Simulation summary

At the PBEsol on HSE06 geometries level, the Ga–H complex (Ga_Al–Hᵢ) in aluminum nitride (charge 0, spin 1/2, about Cs symmetry, nucleus: Al with 4 N at 1.88 to 1.90 Å, 3.97 Å from the atom with the most spin) (remark: this charge is never the stable one) shows a ²⁷Al quadrupolar coupling constant of 1.79 MHz and a spin density integrated over the atom's Voronoi cell of 0.012 electrons.